DFT results

formula & system & theory & remark & non-dissociative adsorption energy (negative if bound) [eV] \\
\hline
amorphous SiO2 with 4.1 OH per nm² & FC6H4NH2 adsorbed, 1.45 nm² cell & r2SCAN+rVV10 & not checked against measurements; one patch of a glass that a learned potential made; the slab has a lower form & -1.14 \\